First-principles data

Within r2SCAN+rVV10, the etch step (*O)SiF3 + H(g) → *OH + SiF3(g) (H• breaking the last Si-O back bond, from the O side; once the site has reacted with 2 HF) on (101) face of low cristobalite (SiO2) bearing 4.9 F atoms per nm² (lateral cell size: 1.63 nm²) (remark: not checked against measurements; a better way to the gas may need less) is found to have an E_des of the gaseous product of 0.55 eV.